| crystal | space group | functional | result |
|---|---|---|---|
| ordered Co2As0.25P0.75 | Pm, no. 6 | DFT (PBEsol) | crystal density 8.399 g/cc; avg. NN distance rNN 2.189 Å; unit-cell parameter a 5.456 Å; b-axis length 3.496 Å; c 6.628 Å; β angle of the conventional unit cell 90.23 deg |
| Zr2GeSiO8 | Imm2 | DFT (PBEsol) | crystal density 5.322 g/cc; avg. NN distance rNN 1.859 Å; unit-cell parameter a 6.443 Å; b-axis length 6.517 Å; c 6.110 Å; Zr–neighbour distance averaged over the 6 closest atoms 2.077 Å |
| SrCdF4 (strontium cadmium fluoride) | P4/mmm, no. 123 | DFT (PBEsol) | crystal density 5.269 g/cc; avg. NN distance rNN 2.390 Å; Cd–neighbour distance averaged over the 8 closest atoms 2.376 Å; Sr–neighbour distance averaged over the 8 closest atoms 2.461 Å |
| Bi1 Ca4 O1 Sb1 | Cmcm, no. 63 | DFT (r2SCAN) | crystal density 4.603 g/cc; avg. NN distance rNN 2.703 Å; unit-cell parameter a 6.673 Å; b-axis length 16.43 Å; c 6.674 Å; Sb–neighbour distance averaged over the 9 closest atoms 3.306 Å |
| Bi1 Sb1 Se3 | R3m, no. 160 | PBE+D3(BJ) | crystal density 6.935 g/cc; avg. NN distance rNN 2.865 Å; unit-cell parameter a 4.084 Å; c 28.23 Å; Se–neighbour distance averaged over the 3 closest atoms 2.885 Å |
| S1 Se3 | Im-3m, no. 229 | DFT-LDA | crystal density 5.600 g/cc; avg. NN distance rNN 2.712 Å; unit-cell parameter a 5.423 Å; S–neighbour distance averaged over the 6 closest atoms 2.712 Å; Se–neighbour distance averaged over the 6 closest atoms 2.712 Å |
| Al2 In2 N1 Sb3 | Cmm2, no. 35 | DFT (r2SCAN) | crystal density 5.292 g/cc; avg. NN distance rNN 2.320 Å; unit-cell parameter a 8.377 Å; b-axis length 8.437 Å; c 5.886 Å; average In nearest-neighbor distance 2.355 Å |
| LaLuN2 (lanthanum lutetium nitride) | P4/mmm, no. 123 | DFT-LDA | crystal density 9.242 g/cc; avg. NN distance rNN 2.484 Å; Lu–neighbour distance averaged over the 6 closest atoms 2.486 Å; La–neighbour distance averaged over the 6 closest atoms 2.486 Å |
| BaSrZrTiO6 | Pmmm | DFT (PBE) | crystal density 5.566 g/cc; avg. NN distance rNN 2.183 Å; unit-cell parameter a 4.116 Å; b-axis length 5.771 Å; c 5.777 Å; Ba–neighbour distance averaged over the 12 closest atoms 2.908 Å |
| Bi3 Sb1 Se3 Te3 | Cm, no. 8 | r²SCAN+D3(BJ) | crystal density 7.218 g/cc; avg. NN distance rNN 2.916 Å; unit-cell parameter a 20.31 Å; b-axis length 4.245 Å; c 7.354 Å; β angle of the conventional unit cell 96.71 deg |
| InAlSe3 (indium aluminum selenide) | R32, no. 155 | DFT (PBEsol) | crystal density 5.510 g/cc; avg. NN distance rNN 2.588 Å; unit-cell parameter a 6.661 Å; c 17.82 Å; Se–neighbour distance averaged over the 4 closest atoms 2.658 Å |
| As1 Cs2 H4 O8 P1 | Pm, no. 6 | DFT (PBE) | crystal density 3.247 g/cc; avg. NN distance rNN 1.492 Å; unit-cell parameter a 5.077 Å; b-axis length 6.547 Å; c 8.102 Å; β angle of the conventional unit cell 106.9 deg |
| ordered Cd0.25Hg0.75S | P-43m, no. 215 | DFT (PBEsol) | crystal density 6.897 g/cc; avg. NN distance rNN 2.537 Å; unit-cell parameter a 5.875 Å; Hg–neighbour distance averaged over the 4 closest atoms 2.549 Å; Cd–neighbour distance averaged over the 4 closest atoms 2.530 Å |
| Ge3 Mo1 Si3 W2 | C2, no. 5 | DFT (PBE) | crystal density 9.745 g/cc; avg. NN distance rNN 2.620 Å; unit-cell parameter a 4.727 Å; b-axis length 8.197 Å; c 6.735 Å; β angle of the conventional unit cell 90.05 deg |
| Cs2 Ga2 S1 Te3 | P1, no. 1 | DFT (PBE) | crystal density 4.102 g/cc; avg. NN distance rNN 2.825 Å; unit-cell parameter a 6.592 Å; b-axis length 7.769 Å; c 7.878 Å; S–neighbour distance averaged over the 2 closest atoms 2.333 Å |
| As1 In3 P1 Sb1 | Cmc2_1, no. 36 | DFT (PBE) | crystal density 6.183 g/cc; avg. NN distance rNN 2.733 Å; unit-cell parameter a 5.822 Å; b-axis length 5.825 Å; c 18.12 Å; Sb–neighbour distance averaged over the 6 closest atoms 2.997 Å |